crystal; system; method; remark; energy of the transition state less that on the clean surface, both relative to the gas [eV]
reaction HCOOH* → HCO* + OH* on Ir(211) precovered with 1.6 (MeCp) per nm²; 1.82 nm² cell; optB88-vdW//rev-vdW-DF2; "the same calculation in rev-vdW-DF2 missed its lab check on clean surfaces' barriers; the clean surface's cell may differ in width"; -0.02
Ru(acac)2(CO)2* → Ru(acac)2(CO)* + CO* step on ruthenium (0001) bearing 7.5 adsorbed O atoms per nm²; 1.59 nm² cell, acac: acetylacetonate; RPBE//rev-vdW-DF2; -; 1.60
NH3* + F* → NH2* + HF* on Mo(321) (10.8 F/nm² precoverage); 1.11 nm² cell; r²SCAN+rVV10//rev-vdW-DF2; "the same calculation in rev-vdW-DF2 missed its lab check on clean surfaces' barriers; it binds differently on the clean surface"; 1.41
reaction Rh(EtCp)(cod)* → Rh(cyclo[CH2CH2CHCHCH2CHCHCH])(EtCp)* + H* on Rh(111) precovered with 7.6 O per nm²; 1.57 nm² cell, cod: 1,5-cyclooctadiene; RPBE//rev-vdW-DF2; "the layer has a lower arrangement that the search missed; the layer rearranges into a higher form than its reference, and a lower one may exist; the search may have missed a lower arrangement of the layer; it binds differently on the clean surface"; 0.57
the reaction Sc(Me-amd)Cp2* → Sc(CH3NC(CH3)NCH2)Cp2* + H* on Al/Sc-terminated Al3Sc(111) precovered with 10.3 Sc per nm²; 2.03 nm² cell, Me-amd: N,N'-dimethylacetamidinate; RPBE//rev-vdW-DF2; "the clean surface was searched harder than the layer; it binds differently on the clean surface; further bonds break past the saddle"; -2.53
elementary step Si3H8* → SiH3SiH2SiH2* + H* on the Si termination of tetragonal WSi2(112) at 14.5 nm⁻² F precoverage; 1.24 nm² cell; optB88-vdW//rev-vdW-DF2; "the same calculation in rev-vdW-DF2 missed its lab check on clean surfaces' barriers; the layer has a lower arrangement that the search missed; the surface itself rearranges; counts from the reactant's rearranged layer; the top may be too high, as its layer is in a higher form than the reactant's; may include a further rebuilding of the surface; it binds differently on the clean surface"; 1.48
reaction Si3H8* + Cl* → SiH3SiH2SiH2* + HCl* on Ru/Si-terminated CsCl-type RuSi(110) precovered with 7.2 Cl per nm²; 0.97 nm² cell; RPBE//rev-vdW-DF2; "the barrier may be too high, as the path starts above the reactants' lowest state; the layer rearranges into a higher form than its reference, and a lower one may exist; the barrier may be too low, as DFT didn't follow the whole path; the clean surface was searched harder than the layer; it binds differently on the clean surface"; 3.53
reaction AlH(CH3)2* → AlH(CH3)* + CH3* on Al-terminated RuAl(100) precovered with 1.9 dmbd per nm²; 1.61 nm² cell, dmbd: 2,3-dimethylbutadiene; optB88-vdW//rev-vdW-DF2; "the same calculation in rev-vdW-DF2 missed its lab check on clean surfaces' barriers; the clean surface's cell may differ in width"; 0.38